{"formula": "Ga₅As₃Sb₂", "sg": "Imm2", "xc": "GGA-PBEsol", "theoretical band gap [eV]": 0.0, "measured": "GaAs0.6Sb0.4 (alloy, F-43m): band gap 0.95 eV (298 K, E0 transition; flash-evaporated films and bulk samples, optical measurement)"}
{"formula": "Y₂Si₃As₄O₃", "sg": "P-42₁m", "xc": "HSE06@PBE", "theoretical band gap [eV]": 1.5}
{"formula": "tetragonal PbTiO₃", "sg": "P4mm", "case": "+0.8% [001] uniaxial strain", "xc": "revPBE", "theoretical band gap [eV]": 2.1}
{"formula": "BeZn₃S₄", "sg": "P3m1", "case": "under biaxial strain of +2% in the (11-20) plane, other dimensions fixed", "xc": "GGA-PBEsol", "theoretical band gap [eV]": 2.3}